Calculations on V-substituted 4H-SiC (P63mc, 2.78% of C atoms replaced, dopant density 1.3×10²¹ cm⁻³) (ordered neutral dopants, h site next to 4 Si, undoped-host r2SCAN lattice, site symmetry Cs, no SOC) with DFT (r2SCAN) (remark: not checked against measurements; another form is close in energy, and other methods may prefer it) yield a shift on doping of the lowest level into which the conduction band edge splits (majority spin) of -0.137 eV, a spectral weight of the lowest level into which the conduction band edge splits (majority spin) of 65 %, a shift on doping of the second-lowest level into which the conduction band edge splits (majority spin) of 0.256 eV and a spectral weight of the second-lowest level into which the conduction band edge splits (majority spin) of 18 %.
Calculations on 2H-WSe2 (P63/mmc) with V on 12.5% of the W sites (2.0×10²¹ cm⁻³) (bulk layered crystal, periodic array of neutral dopants, at the undoped r2SCAN+rVV10 lattice, no spin-orbit coupling) with HSE06 on r²SCAN+rVV10 geometries (remark: not checked against measurements) yield a shift on doping of the lowest level into which the conduction band edge splits (minority spin) of 0.123 eV, a spectral weight of the lowest level into which the conduction band edge splits (minority spin) of 74 %, a shift on doping of the second-lowest level into which the conduction band edge splits (minority spin) of 0.289 eV and a spectral weight of the second-lowest level into which the conduction band edge splits (minority spin) of 19 %.
With LAK on r²SCAN geometries, we obtain for 3C-SiC (space group F-43m) doped with 1.5×10²¹ cm⁻³ Mg occupying 3.12% of the C sites (without spin-orbit coupling, r2SCAN cell size and shape kept as before doping, periodically spaced neutral dopants, local point group 3m) (remark: not checked against measurements; another form is close in energy, and other methods may prefer it) a shift on doping of the lowest level into which the conduction band edge splits of -0.560 eV, a spectral weight of the lowest level into which the conduction band edge splits of 10 %, a shift on doping of the second-lowest level into which the conduction band edge splits of -0.051 eV, a spectral weight of the second-lowest level into which the conduction band edge splits of 55 %, a shift on doping of the third-lowest level into which the conduction band edge splits of 0.031 eV and a spectral weight of the third-lowest level into which the conduction band edge splits of 31 %.
With HSE06 on r²SCAN geometries, we obtain for CdTe:N (F-43m, N_N = 9.0×10²⁰ cm⁻³, 6.25% of Te sites) (periodically arranged neutral impurities, cell dimensions from r2SCAN+rVV10 for the undoped crystal, no spin-orbit interaction) (remark: not checked against measurements) a shift on doping of the lowest level into which the conduction band edge splits of -0.334 eV, a spectral weight of the lowest level into which the conduction band edge splits of 88 %, a shift on doping of the second-lowest level into which the conduction band edge splits of 1.730 eV and a spectral weight of the second-lowest level into which the conduction band edge splits of 9 %.
Calculations on 2H-MoS2 (P63/mmc) with I on 2.08% of the S sites (7.7×10²⁰ cm⁻³) (bulk layered crystal, periodic array of neutral dopants, at the undoped r2SCAN+rVV10 lattice, no spin-orbit coupling) with r²SCAN on r²SCAN+rVV10 geometries (remark: not checked against measurements; its carriers are neither clearly free nor bound) yield a shift on doping of the lowest level into which the conduction band edge splits (majority spin) of -0.280 eV, a spectral weight of the lowest level into which the conduction band edge splits (majority spin) of 26 %, a shift on doping of the second-lowest level into which the conduction band edge splits (majority spin) of -0.028 eV and a spectral weight of the second-lowest level into which the conduction band edge splits (majority spin) of 62 %.
Calculations on InGaZnO4 (R3m) with Sb on 25% of the Zn sites (3.1×10²¹ cm⁻³) (crystal with Ga and Zn in separate layers, periodic array of neutral dopants, at the undoped r2SCAN lattice, site symmetry 1, no spin-orbit coupling) with LAK on r²SCAN geometries (remark: not checked against measurements; the host is distorted throughout the cell; another form is close in energy, and other methods may prefer it) yield a shift on doping of the lowest level into which the conduction band edge splits of -1.642 eV, a spectral weight of the lowest level into which the conduction band edge splits of 32 %, a shift on doping of the second-lowest level into which the conduction band edge splits of 0.755 eV and a spectral weight of the second-lowest level into which the conduction band edge splits of 59 %.
Calculations on GaN (P63mc) at a doping level of 1.2×10²¹ cm⁻³ (2.78% substitution of Ga by Pb) (periodically repeated neutral dopants, lattice constants fixed at the undoped r2SCAN values, no SOC) with TASK on r²SCAN geometries (remark: not checked against measurements; the conduction band edge is ill-defined) yield a shift on doping of the lowest level into which the conduction band edge splits (majority spin) of -1.112 eV, a spectral weight of the lowest level into which the conduction band edge splits (majority spin) of 38 %, a shift on doping of the second-lowest level into which the conduction band edge splits (majority spin) of 0.405 eV and a spectral weight of the second-lowest level into which the conduction band edge splits (majority spin) of 61 %.
Calculations on bulk ZnSe (F-43m) in which In substitutes for 6.25% of the Zn (N_In = 1.4×10²¹ cm⁻³) (periodically repeated neutral dopants, lattice constants fixed at the undoped r2SCAN values, no SOC) with TASK on r²SCAN geometries (remark: not checked against measurements; its carriers are neither clearly free nor bound; the conduction band edge is ill-defined) yield a shift on doping of the lowest level into which the conduction band edge splits (majority spin) of -0.687 eV, a spectral weight of the lowest level into which the conduction band edge splits (majority spin) of 58 %, a shift on doping of the second-lowest level into which the conduction band edge splits (majority spin) of 0.484 eV and a spectral weight of the second-lowest level into which the conduction band edge splits (majority spin) of 41 %.